Simulation summary

- orthorhombic La2Rh2Au (Cmmm, #65): MACE-MPA-0 (machine-learned potential) K_0 77 GPa
- orthorhombic TiRu3P2 (Pmc2_1, #26), (110) face, d_slab = 9.8 Å: PET-MAD-S 1.6 (machine-learned potential) surface energy σ 2.38 J/m²
- trigonal NbWMoS6 (P3m1, #156), vanadium atom occupying a niobium lattice site, substitution level 1/4: HISS total magnetization of the cell 2.109 μB, maximum site-projected spin moment 1.717 μB
- tetragonal MnFeRh4Al2 (P4/mmm, #123), neutral antisite manganese on the aluminum sublattice (site 2 of 2), 32 atoms per supercell: DFT-PBEsol average DOS within approximately ±0.4 eV of the Fermi level 0.527 states/eV per atom, spin polarization around the Fermi energy 6.86 %, total magnetization of the cell 39.68 μB, maximum site-projected spin moment 3.640 μB
- Ag7Al (I4/mmm): PET-OMat-S (machine-learned potential) lowest zone-centre optic mode frequency (negative when imaginary) 69.94 cm^-1
- trigonal Ir7Rh2 (P-31m, #162), (11-20) face, d_slab = 4.7 Å: DFT-HSE06 work function Φ 5.27 eV
- InAl4PSb4 (I-4): MACE-MPA-0+D3(BJ) (machine-learned potential) (remark: without LO-TO splitting) top zone-centre optical mode 377 cm^-1
- Heusler Co2MnGa, lutetium atom occupying a manganese lattice site, substitution level 1/8: DFT-PBEsol energy of substitution 0.22 eV
- rhombohedral ordered In0.5Al0.5Te (R3m, #160): DFT-PBEsol (remark: without LO-TO splitting) top zone-centre optical mode 279 cm^-1
- tetragonal CoB (I4_1/amd, #141), (110) face, d_slab = 5.2 Å: DFT-PBEsol average DOS within approximately ±0.2 eV of the Fermi level 0.698 states/eV per atom
- tetragonal Rb3PtH5 (P4/mbm, #127), gold atom occupying a platinum lattice site, substitution level 1/4: DFT-r2SCAN energy of substitution 2.41 eV
- trigonal ordered ZnS0.125Se0.875 (P3m1, #156), neutral selenium-site vacancy (site 7 of 7), 48-atom simulation cell, with respect to the elemental phases: DFT-HSE06 (remark: doubtful: it includes the strain energy of another functional's geometry) ΔE_f 3.75 eV
- SrPd2Bi (Pna21), (100) surface, 11.6 Å film: MS1 (remark: doubtful: it includes the strain energy of another functional's geometry) surface energy σ 0.70 J/m²
- orthorhombic W2Ru2Cu3Ni (Fmmm, #69): DFT-HSE06 computed electronic band gap 0.00 eV
- trigonal Ba3Ru2BiO9 (P-3m1, #164), boron atom occupying an oxygen lattice site (next to 1 Ru), substitution level 1/18: DFT-r2SCAN average DOS within approximately ±0.4 eV of the Fermi level 0.582 states/eV per atom
- VCr7 (I4/mmm), (100) surface, 6.0 Å film: DFT-r2SCAN work function Φ 4.96 eV
- trigonal BaRhTeO6 (P312, #149): DFT-PBEsol elastic stiffness c13 56.77 GPa, elastic stiffness c33 113.6 GPa, elastic stiffness c44 33.39 GPa, maximum site-projected spin moment 0.514 μB, ν (Hill average) 0.338, aggregate compressional wave velocity V_P 5.072 km s⁻¹
- trigonal YSc3C2S2 (P3m1, #156), neutral interstitial carbon, 32-atom simulation cell, with respect to the elemental phases: DFT-r2SCAN ΔE_f 1.27 eV
- monoclinic Hg2Zn2S3Se (Cm, #8), (010) face, d_slab = 4.0 Å: WC computed electronic band gap 2.51 eV
- rhombohedral InAsF6 (R-3, #148): DFT-r2SCAN computed smallest direct gap 4.168 eV
- monoclinic CaLa3Fe4O12 (Pm, #6): DFT-r2SCAN average DOS within approximately ±0.4 eV of the Fermi level 0.225 states/eV per atom, spin polarization around the Fermi energy 0.61 %, maximum site-projected spin moment 3.829 μB
- L12 VIr3, gallium atom occupying an iridium lattice site, substitution level 1/24: DFT-r2SCAN lattice parameter a 3.811 angstrom, avg. dopant–NN distance (12 neighbors) 2.722 angstrom, ΔV/V (per-atom volumes) 0.123 %
- monoclinic SnGe5 (P2_1, #4), neutral interstitial germanium, 24 atoms per supercell: DFT-r2SCAN greatest distance moved by any host atom 1.463 angstrom
- tetragonal V2Se (P4/nmm, #129), iodine atom occupying a selenium lattice site, substitution level 1/8: HISS average DOS within approximately ±0.4 eV of the Fermi level 0.524 states/eV per atom
- monoclinic SnSi5C4Ge2 (Pm, #6), neutral silicon-site vacancy (site 2 of 5), 24-atom simulation cell, with respect to the elemental phases: SevenNet-l3i5 (machine-learned potential) ΔE_f 0.53 eV
- monoclinic Ta3Mo5C4N4 (Cm, #8): DFT-HSE06 average DOS within approximately ±0.4 eV of the Fermi level 0.247 states/eV per atom
- Ti3RhPt2, thin film exposing the (110) face, approximately 8 Å in thickness, {110}-oriented in the parent tetragonal frame, gold in place of the outermost platinum: DFT-HSE06 average DOS within approximately ±0.2 eV of the Fermi level 0.824 states/eV per atom
- karrooite (MgTi2O5), silver atom occupying a titanium lattice site, substitution level 1/12: r²SCAN+rVV10 total magnetization of the cell 1 μB, maximum site-projected spin moment 0.338 μB
- tetragonal Sr2TiPtO6 (I4/m, #87), (100) face, d_slab = 11.0 Å: DFT-r2SCAN surface energy σ 1.40 J/m²
- tetragonal V5Pt4Ni (P4/mmm, #123): PET-OMat-S (machine-learned potential) formation enthalpy -0.47 eV/atom
- YCuBC (P4/nmm), (100) surface, 8.9 Å film: DFT-r2SCAN average DOS within approximately ±0.2 eV of the Fermi level 0.345 states/eV per atom
- Ag6Al (C2/m): DFT-HSE06 (remark: doubtful: it includes the strain energy of another functional's geometry) formation enthalpy -0.03 eV/atom